{"formula": "rocksalt cadmium sulfide", "sg": "Fm-3m, no. 225", "case": "(110) slab, d_slab = 5.7 Å", "xc": "PBEsol", "average nearest-neighbor distance [Å]": 2.655, "height difference between the highest and lowest nuclei in the film [Å]": 3.781, "shortest interatomic distance d_min [Å]": 2.622}
{"formula": "Ni2GeSi", "sg": "Pmc21", "case": "(010) surface, 16.9 Å film", "xc": "PBEsol", "average nearest-neighbor distance [Å]": 2.285, "height difference between the highest and lowest nuclei in the film [Å]": 15.49, "shortest interatomic distance d_min [Å]": 2.213}
{"formula": "rhombohedral Bi2SSeTe", "sg": "R3m, no. 160", "case": "two-dimensional structure, 2-layer", "xc": "PBE+D3(BJ)", "average nearest-neighbor distance [Å]": 2.941, "separation of the outermost nuclei along the surface normal [Å]": 16.56, "mean interlayer distance [Å]": 9.616}
{"formula": "trigonal MoSiC2", "sg": "P3m1, no. 156", "case": "(11-20) slab, d_slab = 4.7 Å", "xc": "PBE", "average nearest-neighbor distance [Å]": 1.870, "height difference between the highest and lowest nuclei in the film [Å]": 3.294, "shortest interatomic distance d_min [Å]": 1.818}
{"formula": "tetragonal MoGeSi", "sg": "I4mm, no. 107", "case": "(110) slab, d_slab = 6.8 Å", "xc": "LDA", "average nearest-neighbor distance [Å]": 2.553, "height difference between the highest and lowest nuclei in the film [Å]": 4.818, "shortest interatomic distance d_min [Å]": 2.497}
{"formula": "orthorhombic ordered InAs0.5Sb0.5", "sg": "Pmn21, no. 31", "case": "(100) slab, d_slab = 9.1 Å", "xc": "PBE", "average nearest-neighbor distance [Å]": 2.710, "height difference between the highest and lowest nuclei in the film [Å]": 7.622, "shortest interatomic distance d_min [Å]": 2.653}
{"formula": "orthorhombic Sc2AlAs3", "sg": "Immm, no. 71", "case": "(001) slab, d_slab = 5.7 Å", "xc": "PBE", "average nearest-neighbor distance [Å]": 2.663, "height difference between the highest and lowest nuclei in the film [Å]": 3.894, "shortest interatomic distance d_min [Å]": 2.595}
{"formula": "trigonal LaBiS3", "sg": "P3m1, no. 156", "case": "(11-20) slab, d_slab = 4.6 Å", "xc": "PBE", "average nearest-neighbor distance [Å]": 2.686, "height difference between the highest and lowest nuclei in the film [Å]": 3.168, "shortest interatomic distance d_min [Å]": 2.591}
{"formula": "monoclinic TiSn2Se6", "sg": "C2/m, no. 12", "case": "two-dimensional structure, 2-layer", "xc": "PBE+D3(BJ)", "average nearest-neighbor distance [Å]": 2.632, "separation of the outermost nuclei along the surface normal [Å]": 9.371, "mean interlayer distance [Å]": 5.993}
{"formula": "IrO2", "sg": "P42/mnm", "case": "(001) surface, 6.4 Å film", "xc": "PBE", "average nearest-neighbor distance [Å]": 1.917, "height difference between the highest and lowest nuclei in the film [Å]": 4.837, "shortest interatomic distance d_min [Å]": 1.892}
{"formula": "Mg4GaBi", "sg": "R-3m", "case": "(11-20) surface, 7.0 Å film", "xc": "PBEsol", "average nearest-neighbor distance [Å]": 2.739, "height difference between the highest and lowest nuclei in the film [Å]": 5.139, "shortest interatomic distance d_min [Å]": 2.618}
{"formula": "orthorhombic lead bromide (PbBr2)", "sg": "Pnma, no. 62", "case": "two-dimensional structure, 1L nanosheet", "xc": "rev-vdW-DF2", "average nearest-neighbor distance [Å]": 3.062, "separation of the outermost nuclei along the surface normal [Å]": 3.416, "unit cell dimension a [Å]": 4.402}
{"formula": "CuAl2-type Ta2Ni", "sg": "I4/mcm", "case": "(101) surface, 5.6 Å film", "xc": "LDA", "average nearest-neighbor distance [Å]": 2.490, "height difference between the highest and lowest nuclei in the film [Å]": 4.068, "shortest interatomic distance d_min [Å]": 2.427}
{"formula": "monoclinic yttrium niobate (YNbO4)", "sg": "P21, no. 4", "case": "(100) slab, d_slab = 15.6 Å", "xc": "PBE", "average nearest-neighbor distance [Å]": 1.995, "height difference between the highest and lowest nuclei in the film [Å]": 14.86, "shortest interatomic distance d_min [Å]": 1.812}
{"formula": "monoclinic ordered GeSe0.5Te0.5", "sg": "P21/m, no. 11", "case": "two-dimensional structure, 2-layer", "xc": "r²SCAN+rVV10", "average nearest-neighbor distance [Å]": 2.629, "separation of the outermost nuclei along the surface normal [Å]": 9.118, "mean interlayer distance [Å]": 6.058}
{"formula": "Sn2Si3C2Ge3", "sg": "R3m", "case": "(11-20) surface, 7.4 Å film", "xc": "LDA", "average nearest-neighbor distance [Å]": 2.123, "height difference between the highest and lowest nuclei in the film [Å]": 7.359, "shortest interatomic distance d_min [Å]": 1.769}